Compound	Symmetry	Functional	Remark	Maximum local magnetic moment [Bohr magnetons]	Saturation magnetization [T]	abs(P(E_F)) [%]	FM stabilisation energy against the most favourable competing order [meV per magnetic atom]
PdCoSr2As2	P-6m2, hexagonal	DFT-PBEsol	-	1.08	0.00	0.00	-4
Fe3Mn2Ge	P4332, cubic	DFT-r2SCAN	the magnetic order is undecided	3.81	2.16	61	0.9